At the r²SCAN+rVV10 level, Zn₂Mo₃N [P4₁32] shows a net magnetization of 0.00 μ_B/atom.

At the r²SCAN level, Cd in dilute solid solution in ZrHf₅N₆ [C2/m] shows a heat of solution of cadmium on the zirconium sublattice of 2.16 eV, a solution energy of Cd on the Zr site at saturation of 2.16 eV and a misfit volume of substitutional cadmium on the zirconium sublattice of 2.5 Å3.

At the r²SCAN level, InZn₄Tb₅ [P4/mmm] shows a B0 of 65 GPa.

At the r²SCAN level, MgGeO₃ ilmenite shows a ρ of 4.96 g cm⁻³, an E_hull (compound itself excluded from the hull) of 9 meV atom⁻¹ and a cohesive energy Ec of 5.16 eV/atom. Measurements on it find a density of 4.97 g/cm³ (ilmenite).